DFT results

the reaction CH3* → CH2* + H* on Si-terminated C49-TiSi2(021) (axes a < c < b) | harmonic transition-state theory on rev-vdW-DF2 (remark: this method missed its lab check on barriers) | log₁₀ of the forward rate constant k_f (s⁻¹) at 200 °C: 4.4 | log₁₀ of the forward rate constant k_f (s⁻¹) at 300 °C: 5.9 | log₁₀ of the forward rate constant k_f (s⁻¹) at 400 °C: 6.9 | log10(k_rev/s⁻¹) at 300 °C, per site at unit coverages: 8.8
HfI4 adsorbed on W(110), with half a layer of O in threefold hollows (2×1), coverage 0.88 per nm², intact | vdW-DF2 (remark: not checked against measurements) | ΔE_ads (negative means binding): -1.67 eV
NO at an selenium site in freestanding monolayer 2H-WSe2 | HSE (remark: not checked against measurements) | formation energy when neutral (from N2 gas, O2 gas and solid Se): 1.54 eV
4H-SiC, vacant C site, on the quasi-cubic site of C, net spin 1 μB at charge +1 and 0 μB at charge 0, in a metastable form at charge 0 | r²SCAN (remark: a lower electronic state was found; such energies were too low in their lab check) | vertical emission energy for recombination of a conduction band electron with the defect in charge state +1: 0.53 eV | Franck-Condon photoionization energy for electron release from charge 0: 1.83 eV | vertical emission energy for radiative hole capture at charge state 0: 0.78 eV | optical ionization energy (vertical) for hole detrapping from charge +1: 2.08 eV
bare Ru(0001), reaction TiCl4 → TiCl3* + Cl* at a full inhibitor layer of aniline (bound by aniline → C6H6N* + ½ H2; 1.9 per nm²), 1.57 nm² cell | optB88-vdW//r²SCAN+rVV10 (remark: not checked against measurements) | E_TS − E(separated reactants): -2.20 eV | ΔE‡ (from the adsorbed state): 0.06 eV | ΔE‡ shift of the TS level by the inhibitor (inhibited − uninhibited, best site on each): 0.48 eV | reaction energy to the adsorbed products, relative to the separated reactants: -2.32 eV
Cl-adsorbed monolayer MoS2 at a coverage of 2.9 Cl nm⁻², 1.40 nm² cell | rev-vdW-DF2//r²SCAN+rVV10 (remark: a rebuilt layer, which a real surface needn't reach; this coverage is unstable against its neighbours, or a lower structure was missed) | ΔE_vac vs. the unmodified surface (referenced to the potential deep in the slab): 0.31 eV
Al3Sc (space group Pm-3m, #221), unsupported 1.88-nm-thick nanosheet with (110) faces, made, 13 atomic layers, both faces Al-terminated | RPBE on rescaled r²SCAN geometries | g(E_F), electronic density of states per atom at the Fermi level: 0.489 states/(eV atom)
deprotonation of [RuF(OH)3(H2O)2] to [RuF(OH)4(H2O)]⁻ and H⁺ in aqueous solution | ωB97M-V/C-PCM//B3LYP-D4 with no outer waters and a literature proton hydration energy (remark: the same calculation in ωB97M-V/SMD missed its lab check) | acid dissociation exponent at 25 °C: 6.0
gas-phase reaction Sc(SiMe3)3 → Sc(SiMe3)2 + SiMe3 | a collision-limit estimate on CCSD(T)//PBE0-D3(BJ) (remark: not checked against measurements; a large T1 diagnostic) | upper-bound log10 k(p→∞) at 200 °C, with k in s⁻¹: -4.4 | upper-bound log10 k(p→∞) at 300 °C, with k in s⁻¹: -0.1 | upper-bound log10 k(p→∞) at 400 °C, with k in s⁻¹: 2.9
clean Si0.25Ge0.75(001)-2×1, band of the bend of SiH bonded to two Cl and Si (the higher in wavenumber of 2 such; one mode per cell) at the reacting site after the step SiH2Cl2(g) → SiHCl2* + H* (at the two atoms of one dimer (bare Si and bare Si)), 2.5 nm² cell | r²SCAN+rVV10 (remark: not checked against measurements; this method's intensities are noisy on Si and Ge, and weak ones by twofold or more; the product may have lower forms) | integrated IR absorption intensity per cell, polarised along the surface normal: 0.0 km/mol
gaseous RhCl4, name: rhodium tetrachloride | binary-encounter-Bethe (BEB) theory on Hartree-Fock orbitals with an ωB97M-V threshold (remark: not checked against measurements; its ionization threshold is unsure; Hartree-Fock's electronic state may differ from DFT's) | maximum total electron-impact ionization cross section: 15.5 Å² | electron energy at the peak of the ionisation cross section: 77 eV
gas-phase reaction Ir(MeCp)(cod) → IrH(cod) + cyclo[C(CH2)CHCHCHCH], cod: 1,5-cyclooctadiene | ωB97M(2)//PBE0-D3(BJ) (remark: the same calculation in ωB97M-V missed its lab check on main-group barriers; the saddle lies below the separated products) | activation enthalpy ΔH‡ at 298 K, one step: 324.9 kJ mol⁻¹
gas-phase dissociative ionization e⁻ + Ni(CO)2(SMe2) → Ni(CO)(SMe2)⁺ + CO + 2 e⁻ | PBE0-D3(BJ)//ωB97X-D3(BJ) (remark: not checked against measurements; the double hybrid and the other functionals disagree) | reaction threshold energy from thermochemistry at 0 K: 7.79 eV
monoclinic HfO2, Cu at an interstitial site, net spin 0 μB at charge +1 and 1 μB at charge 0 | HISS (remark: one charge is never the lowest (negative U); from an extrapolated curve; such barriers missed their lab check, and real ones can be far lower) | E_b,n (classical, CC diagram, q = +1 before capture): 0.03 eV | Marcus barrier for electron capture in charge state +1: 0.04 eV
Ni2Si (space group Pnma, #62), Si lattice sites left vacant at random, 3.1 per 100 lattice sites, or 9% of the Si sites | LDA on PBEsol geometries | g(E_F), electronic density of states per atom at the Fermi level: 0.35 states/(eV atom)
silicon (001) (clean, 2x1 reconstruction), band of the Ge-Si stretch of SiH3 bonded to Ge (mixed with the motion of the slab's own bonds; one mode per cell) at the reacting site after the step SiH4(g) → SiH3* + H* (at neighbouring atoms of two dimers in one row (bare Ge and bare Ge)), 2.4 nm² cell | r²SCAN+rVV10 (remark: the product may have lower forms) | avg. bond length (stretching bonds): 2.372 angstrom | Cartesian spring constant between the bonded atoms along the internuclear axis: 8.5 eV/Å²